Calculated properties

* [Ca(C2H4O7P2)(H2O)5]²⁻ anion in water, pentagonal bipyramidal, singlet, ligand bound by 2 phosphoryl O, protonated at alcohol O; ligand, in any protonation state: 1-hydroxyethane-1,1-diphosphonate: B3LYP-D4/C-PCM with no outer waters highest ν_harm 3859 cm^-1
* [Ir(C2H3N3)(H2O)5]³⁺ complex in water, octahedral, singlet, ligand bound by 1 ring N, protonated at ring N; ligand, in any protonation state: 1,2,4-triazole: B3LYP-D4/C-PCM with no outer waters highest ν_harm 3765 cm^-1